First-principles data

Q: What does r2SCAN+D3(BJ) give for triclinic Au2SeCl2 in #2 (remark: doubtful: the gap is so narrow that the bands may be inverted)?
A: The me* is 0.55 m0.

Task: estimate the PBEsol+D3(BJ) result for SrSnF6 in Fm-3m.
Answer: me* 0.79 m0

Q: What does HISS give for Bi substituting for Sr in BaSr2Sc2O6 in I4/mmm (1 in 6) (remark: doubtful)?
A: The theoretical widest band gap in the vicinity of the Fermi level is 3.072 eV, the net μ_spin per cell is 0.500 μB and the maximum spin magnetic moment on a single atom is 0.085 μB.

Q: What does DFT (LDA) give for the (100) surface of orthorhombic Fe3Ni2 in #53 (8.0 Å film)?
A: The E_vac − EF is 4.82 eV.

Task: estimate the SevenNet-0 (machine-learned potential) result for Pd(Al) (12-fold site) in cubic Fe5Al8 in #217 (1 in 16).
Answer: substitutional energy -0.62 eV

Task: estimate the hybrid DFT (HSE06) result for BaAgF5 in P-1.
Answer: atomic volume 17.0 Å³ per atom

Task: estimate the MS-PBEl result for neutral Mg(Zn) in tetragonal Mg2ScZn in #99 (32-atom cell).
Answer: electronic density of states near the Fermi level (within about 0.4 eV) 0.650 states/eV per atom

Task: estimate the BEEF-vdW result for trigonal Sr3ZrFe2O9 in #164.
Answer: electronic density of states near the Fermi level (within about 0.4 eV) 0.275 states/eV per atom, spin polarization around the Fermi energy -20.34 % and maximum spin magnetic moment on a single atom 2.839 μB

Q: What does DFT (LDA) give for neutral C(i) in triclinic CuAl7 in #1 (32-atom cell, Cu-rich) (remark: doubtful: it includes the strain energy of another functional's geometry)?
A: The formation energy E_f is 1.32 eV.

Task: estimate the DFT (PBEsol) result for the (100) surface of RhAl8 in I4/mmm (12.6 Å film).
Answer: specific surface energy 1.20 J/m²

Q: What does r2SCANh give for monoclinic Ba2SrZn3O6 in #5 (remark: doubtful: it includes the strain energy of another functional's geometry)?
A: The ΔE_mix vs. P3121 BaZnO2 and P3121 SrZnO2 is 1.750 meV atom⁻¹.

Q: What does DFT (r2SCAN) give for a thin (10-10)-oriented layer of CaAg2In (about 8 Å thick (on the ordered crystal's own axes), with Zn for the outermost Ag)?
A: The E_vac − EF is 3.32 eV.

Task: estimate the vdW-DF3-opt2 result for orthorhombic Sc2Ru3Al in #65.
Answer: atomic volume 15.2 Å³ per atom

Q: What does hybrid DFT (HSE06) give for tetragonal LiMgBN2 in #119?
A: The theoretical widest band gap in the vicinity of the Fermi level is 3.823 eV and the theoretical ε(lowest unoccupied) − ε(highest occupied) is 3.823 eV.

Q: What does rMS-RPBEl give for the (010) surface of Ti2TaMo6 in C2/m (6.6 Å film)?
A: The electronic density of states near the Fermi level (within about 0.2 eV) is 1.131 states/eV per atom.

Task: estimate the DFT (r2SCAN) result for triclinic ordered Ge0.75Si0.25 in #2.
Answer: theoretical widest band gap in the vicinity of the Fermi level 0.653 eV and theoretical ε(lowest unoccupied) − ε(highest occupied) 0.653 eV